First-principles data

r²SCAN gives AgO₅TiV [Cc] a net moment of 0.00 μB/atom.
r²SCAN predicts that AlCuGaN₄P [Pc] has a net moment of 0.00 μB/atom.
r²SCAN gives YHfPt6 [R-3m] a net moment of 0.00 μB/atom.
r²SCAN predicts that Ni3IrO6 [R3] has a net moment of 0.30 μB/atom.
r²SCAN gives KSnSb [P63mc] a net moment of 0.00 μB/atom.
r²SCAN gives Cr2MnGe [Cmcm] a net moment of 0.93 μB/atom.
r²SCAN gives GeNbO₄ [C2/m] a net moment of 0.00 μB/atom.
r2SCAN+rVV10 gives HfNiSe₄ [Pnma] a net moment of 0.00 μB/atom.
r²SCAN gives CoGeS3 [Cc] a net moment of 0.00 μB/atom.
r2SCAN+U predicts that CuGaO₄Sc [R3m] (remark: the magnetic order is undecided) has a net moment of 0.14 μB/atom.
r²SCAN gives O₆Pt₂Te [P31m] a net moment of 0.00 μB/atom.
r2SCAN+rVV10 predicts that NbCuSiSb [P4mm] has a net moment of 0.00 μB/atom.